| Crystal | Symmetry | System | Functional | Remark | Result |
|---|---|---|---|---|---|
| clean Si(001)-2×1 | - | band of the As-H stretch of AsH2 bonded to Si (the lower in wavenumber of 2 such; one mode per cell) at the reacting site after the step AsH3(g) → AsH2* + H* (at the two atoms of one dimer (bare Si and bare Ge)), 2.4 nm² cell | PBEsol | not checked against measurements; the product may have lower forms | surface-normal component of the infrared intensity per cell 3.7 km/mol |
| boron–arsenic neutral-atom pair in isolation | - | lowest electronic state found, relative to the separate atoms | scalar-relativistic PBE0 | not checked against measurements | potential energy of interaction with the atoms 0.1 Å apart 11469.4 eV; potential energy of interaction with the atoms 0.125 Å apart 7941.3 eV; potential energy of interaction with the atoms 0.15 Å apart 5733.9 eV; potential energy of interaction with the atoms 0.2 Å apart 3257.8 eV; potential energy of interaction with the atoms 0.25 Å apart 2032.9 eV; potential energy of interaction with the atoms 0.3 Å apart 1369.5 eV |
| hafnium orthosilicate (HfSiO4) | I4_1/amd, No. 141 | N_O–P_Si complex, charge -2, Cs symmetry | RPBE at r2SCAN's lattice | - | P–N bond length at the defect 1.571 Å |
| α-quartz silicon dioxide | - | point defect Ga_Si, charge +1, spin 1, about C1 symmetry, nucleus: O with 2 Si at 1.60 to 1.64 Å, 2.48 Å from the atom with the most spin | r2SCAN on HSE06 geometries | HSE06, which gave the structure, may spread the hole too far; in a test radical the isotropic part was over 25% off the all-electron value | ¹⁷O hyperfine coupling (A_xx + A_yy + A_zz)/3 -10.4 MHz; ¹⁷O dipolar hyperfine coupling T (A∥ = a_iso + 2T) -11.1 MHz |
| scandium trialuminide (Al3Sc) | Pm-3m, No. 221 | I bound to the Al vacancy, I next to 4 Sc and 8 Al | RPBE on rescaled r2SCAN geometries | not checked against measurements; the small cell strains the interstitial, raising its energy | binding energy E_b between the vacancy and the I interstitial (zero-point vibrations omitted, positive if binding is favourable) 3.66 eV; E_b(I–vacancy) for interstitial I (positive = bound, incl. r²SCAN ZPE) 3.66 eV |
| clean Mo(110) surface | - | reaction [C5H7O2]* + Hf(NMe2)4 → NMe2* + [C5H7O2]Hf(NMe2)3* (Hf(NMe2)4 = tetrakis(dimethylamido)hafnium) at a full inhibitor layer of acetylacetone (enol) (bound by Hacac → C5H7O2* + ½ H2; 3.3 per nm²), 1.54 nm² cell | rev-vdW-DF2//r2SCAN+rVV10 | not checked against measurements; a higher saddle may lie on the way; an unconfirmed saddle | transition-state energy relative to the separated reactants 2.47 eV; activation energy from the adsorbed state 3.10 eV |
| monoclinic HfO2 | P21/c | N on O's site next to N on O's site, charge +1, spin 1/2, on the O site with 3 Hf at a mean 2.08 Å and the O site with 3 Hf at a mean 2.08 Å, about C1 symmetry, nucleus: Hf with 6 O at 2.04 to 2.26 Å and 1 N at 2.19 Å, 3.04 Å from the atom with the most spin | r2SCAN on HSE06 geometries | the isotropic part lacks core polarization | ¹⁷⁷Hf Fermi contact hyperfine interaction 81.0 MHz; ¹⁷⁷Hf anisotropic hyperfine parameter b (A∥ = a + 2b) 6.01 MHz |
| uncovered, distorted (100) face of TaN in its cubic phase | - | surface Ta atom (bonded to 5 N, and to O of the adsorbate; 0.6 Å below the adsorbate-free surface's top heavy atom) beside intact adsorbed iPrOH, coverage 0.65 per nm² | RPBE ΔSCF on r2SCAN+rVV10 geometries | its lab check passed, but had no case like this; the thin slab distorts; the surface is metastable, as it has a lower form; the slab is probably too thin, so it may be 0.4 eV off | XPS chemical shift of Ta 4f7/2 from the substrate component -0.11 eV |
| Ta4AlC3 | P63/mmc | r2SCAN structure | HSE06 | - | ρλ along the a axis at constant λ 16.2 ×10⁻¹⁶ Ω m²; ρ₀λ product along c (constant mean free path approximation) 22.7 ×10⁻¹⁶ Ω m²; ρλ product (constant mean free path, from the direction-averaged conductivity) 17.9 ×10⁻¹⁶ Ω m² |
| interstitial hydrogen near the interface of a pseudomorphic Si0.75Ge0.25 layer on Si(001) | - | 4.1 Å into the Si from interface 1, bonded to 2 Si at charge +1, bonded to 1 Si at charge -1 | HISS | one site in one model; a metastable level in HSE06; its depth differs with its charge; the same calculation in HSE06 missed its lab check | +1/0 CTL relative to the Si0.75Ge0.25 VBM 0.90 eV |
| zinc-blende GeSi | - | vanadium-on-germanium substitution, ordered model, charge -1, 2 unpaired electrons, no free-carrier scattering, 1e20 defects/cm³ | r2SCAN + T-matrix and Boltzmann transport | this method missed its lab check on dopants that give free carriers; leaves out scattering by the defect's spin or reorientation; the real, disordered material conducts heat much less well | average rate of phonon scattering by defects at 0.5 THz from bond-stiffness changes alone 0.030 ns⁻¹; average rate of phonon scattering by defects at 1 THz from bond-stiffness changes alone 0.52 ns⁻¹; average rate of phonon scattering by defects at 1.5 THz from bond-stiffness changes alone 3.1 ns⁻¹; average rate of phonon scattering by defects at 2 THz from bond-stiffness changes alone 15 ns⁻¹; average rate of phonon scattering by defects at 3 THz from bond-stiffness changes alone 120 ns⁻¹; average rate of phonon scattering by defects at 4 THz from bond-stiffness changes alone 59 ns⁻¹ |
| reactant complex of the gas-phase abstraction Ni(tmeda)Cl2 + H → Ni(tmeda)Cl + HCl | - | doublet; tmeda: tetramethylethylenediamine | PW6B95-D3(BJ)//ωB97X-D3(BJ) | not checked against measurements | H − H(separated reactants) at 298 K -103.4 kJ/mol |
| gas-phase dissociation Pd(allyl)(OH)⁻ → Pd(OH) + allyl⁻ | - | - | ωB97M-V//ωB97X-D3(BJ) | not checked against measurements; unsure, as CCSD(T) disagrees | dissociation energy D_0 3.06 eV |
| InGaZnO4 in a low-density amorphous state at 4.75 g/cm³ | - | Zn atom (bonded to 4 O; 3.90 Å from the defect) at interstitial H (charge +1; as a hydroxyl; nearest metals In at 2.6 Å, In at 2.7 Å, Zn at 3.0 Å, Zn at 3.6 Å and Zn at 3.8 Å) | LAK on r2SCAN geometries | such values missed their lab check; a learned potential made the glass | ⁶⁷Zn quadrupole coupling C_Q (eQV_zz/h) 24.1 MHz |
| ZrO2 (polar orthorhombic Pca2₁) doped with Ca on 3.12% of the cation sublattice and charge-balanced by vacancies on 1.56% of O sites | - | (001) film at -1% biaxial strain, one quasi-random Zr31CaO63 cell, uniform polarization reversal with the polar and spacer layers swapping roles | PBEsol | the same calculation in r2SCAN+rVV10 missed its lab check; real films switch at far lower fields | intrinsic E_c from the steepest slope of the path (forward) 7.8 MV/cm; theoretical intrinsic coercivity from the steepest slope of the polarization-reversal path, backward 6.8 MV/cm |
| cyclo[CH(SiCl3)CHCHCHCH](a) → Cp(a) + SiCl3(a) step on a NbSi2(10-12) slab with Si termination | - | - | optB88-vdW//rev-vdW-DF2 | the same calculation in rev-vdW-DF2 missed its lab check | E_a from the adsorbed reactant 1.44 eV; saddle-point energy with respect to the gaseous reactant 0.07 eV |
| antipolar orthorhombic (Pbca) Hf0.5Zr0.5O2 with Ca on 3.12% of the cation sites and compensating vacancies on 1.56% of the O sites | - | clamped to the polar phase's (111) plane at +2% biaxial strain, in its own lowest orientation, one quasi-random Zr16Hf15CaO63 cell | r2SCAN+rVV10 | - | ECN of O 3.4; d_mean(O), bond length 2.152 Å |
| amorphous Si3N4 with 4.3 NH2 and 4.3 NH per 100 Å² of surface | - | reaction N-H* + Hf(MeCp)2Me2 → N-Hf(MeCp)2Me* + CH4 (Hf(MeCp)2Me2 = dimethylbis(methylcyclopentadienyl)hafnium) at a full inhibitor layer of acetic acid (bound by AcOH + NH2* → C2H3O2* + NH3; 4.3 per nm²), less one molecule per cell,, 1.16 nm² cell, gas at 10 Pa | transition-state theory on ωB97M-V//r2SCAN+rVV10 | not checked against measurements; crowded by its periodic images; its edge-sharing tetrahedra may be unusually reactive; one patch of a glass that a learned potential made; the slab has a lower form; with estimated vibrations | log10 of the net rate per site in s⁻¹ at 150 °C, for this reaction in the absence of competing ones -13.5; log10 of the net rate per site in s⁻¹ at 250 °C, for this reaction in the absence of competing ones -11.4; log10 of the net rate per site in s⁻¹ at 350 °C, for this reaction in the absence of competing ones -10.0 |
| pristine bixbyite Y2O3(111) surface | - | reaction Y(hfac)2* + Hhfac(g) → Y(hfac)3* + H* (on O) at a top Y atom (originally bonded to 5 O), 1.94 nm² cell | rev-vdW-DF2//r2SCAN+rVV10 | not checked against measurements; a state may be metastable | reaction energy ΔE for taking up the ligand -2.21 eV |
| amorphous In-Ga-Zn oxide (In:Ga:Zn = 2:1:1) | - | O atom (neighbours In at 2.17 Å (which has 6 O), In at 2.18 Å (5 O), In at 2.19 Å (5 O), In at 2.24 Å (6 O)), defect-free, quenched sample 3 | HSE06 ΔSCF on r2SCAN geometries | not checked against measurements; a learned potential made the glass | oxygen 1s core-level binding energy minus its mean value in the film without defects -0.41 eV |
| bixbyite indium(III) oxide | Ia-3, No. 206 | point defect Mo_In, on the In site with 6 O neighbours at a mean 2.19 Å, net spin 0 μB at charge +3 and 1 μB at charge +2 | HISS | the host also self-traps holes; such barriers missed their lab check, and real ones can be far lower | classical hole capture barrier at charge +2 from the configuration coordinate diagram 0.18 eV; activation barrier for capture of a hole at charge +2, Marcus model 0.15 eV |
| unfunctionalized AlN(10-10) | - | ordered monolayer of the thiol C8H18S (R-SH → RS* + H*, R = octyl, H* on a surface anion) | rev-vdW-DF2 | not checked against measurements; a small difference, which magnifies errors | incremental reaction energy per added molecule (2.59 → 3.24 nm⁻², negative if exothermic) -3.8 eV; incremental reaction energy per added molecule (3.24 → 4.32 nm⁻², negative if exothermic) -3.2 eV |
| clean TiN (100) facet | - | reaction Zr(NMe2)4 → C8H23N4Zr* + H* (by C-H scission, on the surface's metal atoms; Zr(NMe2)4 = tetrakis(dimethylamido)zirconium) at a full inhibitor layer of bis(dimethylamino)dimethylsilane (bound by SiMe2(NMe2)2 → SiC4H12N* + C2H6N*; 1.1 per nm²), less one molecule per cell,, 1.78 nm² cell, gas at 10 Pa | transition-state theory on r2SCAN+rVV10 | not checked against measurements; its electronic state is in doubt; with estimated vibrations | E_a(from adsorbed state, 250 °C) in the Arrhenius rate law 1.32 eV; log10 of the forward prefactor in s⁻¹ at 250 °C, with the adsorbed state as the initial state 13.1; common logarithm of the forward reaction rate coefficient (per second, from the adsorbed state) at 250 °C 0.4; log10 of the back-reaction rate constant in s⁻¹ at 250 °C 5.6; log10 γ (γ = reaction probability per collision) at 250 °C 0.0 |
| intralayer interstitial H in free-standing monolayer MoS2 (2H phase) | - | - | rev-vdW-DF2 | the same atoms are lower as another defect; not checked against measurements | binding energy of the free neutral atom to the sheet (positive if bound) 0.67 eV |